DFT results

| Compound | Space group | System | Method | Remark | Result | experimental value |
|---|---|---|---|---|---|---|
| Ni4AgCo3 | P4/mmm | keeping the Co3CuNi4 lattice | GGA-PBEsol | - | density of states within about 0.2 eV of the Fermi level 1.026 states/eV per atom; spin polarisation near the Fermi level -70.52 %; largest spin moment on one atom 1.629 μB | - |
| AlPt2Pd2 | I4/mmm | uniaxial strain ∥ [100]: +1% | MS-PBEl | - | density of states within about 0.2 eV of the Fermi level 0.985 states/eV per atom | - |
| Cu7Rh | Fm-3m | +2% (001) biaxial strain, out-of-plane dimension fixed | GGA-PBEsol | - | density of states within about 0.2 eV of the Fermi level 0.469 states/eV per atom; energy relative to the unstrained cell 9.667 meV/atom; mean in-plane stress, positive in tension 6.733 GPa | - |
| SnCd3S3Te | Amm2 | - | GGA-PBEsol | - | density of states within about 0.2 eV of the Fermi level 0.149 states/eV per atom | - |
| ordered Mo3Sn0.5Ge0.5 | P4/mmm | - | r²SCAN | - | density of states within about 0.2 eV of the Fermi level 0.862 states/eV per atom; shear modulus (Hill average) 52.55 GPa; Young's modulus (Hill average) 146.5 GPa; elastic constant C11 328.4 GPa; elastic constant C12 159.0 GPa; elastic constant C13 205.8 GPa | - |
| ordered In0.6Al0.4P | C2/m | +2.4% isotropic strain within the (001) plane | r²SCAN | - | density of states within about 0.2 eV of the Fermi level 0.426 states/eV per atom; energy relative to the unstrained cell 10.90 meV/atom; mean in-plane stress, positive in tension 3.628 GPa | - |
| GaZn2Rh | P21/m | +1% (001) biaxial strain, out-of-plane dimension fixed | r²SCAN | - | density of states within about 0.2 eV of the Fermi level 0.360 states/eV per atom; energy relative to the unstrained cell 2.423 meV/atom; mean in-plane stress, positive in tension 2.909 GPa | - |
| Lu4SnTe4 | C2/m | - | GGA-PBEsol | - | density of states within about 0.2 eV of the Fermi level 0.160 states/eV per atom | - |
| Pd2UGe2 | I4/mmm | - | GGA-PBEsol | not the ground state; doubtful | density of states within about 0.2 eV of the Fermi level 1.775 states/eV per atom; largest spin moment on one atom 2.011 μB | ordered moment = 2 μB (ThCr2Si2 type, for U) |
| ordered HgS0.4Se0.2Te0.4 | C2/m | - | r²SCAN | - | density of states within about 0.2 eV of the Fermi level 0.380 states/eV per atom | - |
| MgErNi4 | F-43m | - | PBEsol+SOC | - | density of states within about 0.2 eV of the Fermi level 1.862 states/eV per atom; largest spin moment on one atom 2.479 μB; largest orbital moment on one atom, in size 3.427 μB | - |
| MoTaAsP | Imm2 | - | r²SCAN | - | density of states within about 0.2 eV of the Fermi level 0.357 states/eV per atom; mean Fermi velocity 5.046 10⁵ m/s | - |
| Sn2PtSrGe | I4mm | - | GGA-PBEsol | - | density of states within about 0.2 eV of the Fermi level 0.273 states/eV per atom; shear modulus (Hill average) 30.11 GPa; Young's modulus (Hill average) 79.77 GPa; elastic constant C11 115.1 GPa; elastic constant C12 47.07 GPa; elastic constant C13 60.62 GPa | - |
| SnInCu | C2/m | keeping the AuInSn lattice | LDA | - | density of states within about 0.2 eV of the Fermi level 0.475 states/eV per atom | - |
| TaRh | Cmmm | - | PBEsol+SOC | doubtful: the average over energy may be far from the value at the Fermi level itself, and can even change the other way | density of states within about 0.2 eV of the Fermi level 0.829 states/eV per atom | - |
| NiCo2Mn | P4/mmm | - | MS1 | - | density of states within about 0.2 eV of the Fermi level 0.534 states/eV per atom; mean Fermi velocity 4.500 10⁵ m/s; spin polarisation near the Fermi level -37.95 %; largest spin moment on one atom 3.607 μB | - |